Simulation summary

At the HSE06 on r2SCAN geometries level, a Zn atom (bonded to 5 O at 1.96 to 2.22 Å) in InGaZnO$_4$ in a low-density amorphous state at 5.24 g/cm³ (melt-quench model no. 3, without defects) (remark: such values missed their lab check; a learned potential made the glass) shows a zinc-67 quadrupolar coupling C_Q of 24.1 MHz.